DFT results

## [Zr(C₉H₆NO)(OH)(H₂O)₄]²⁺(aq), distorted pentagonal bipyramidal, singlet, ligand bound by 1 phenolic O and 1 ring N; ligand, in any protonation state: 8-hydroxyquinolinate
ωB97M-V/SMD//B3LYP-D4 with no outer waters results
bond order (Wiberg) between Zr and the ligand phenolic O: 0.68
Wiberg bond order between zirconium and the coordinated ring nitrogen: 0.41
Wiberg index W_Zr–OH: 1.10
minimum zirconium–water Wiberg bond index: 0.32
Zr–H₂O Wiberg bond order (highest value): 0.37